LiRuGa2, (110) film, about 11 Å thick
functional: RPBE
electron work function: 3.94 eV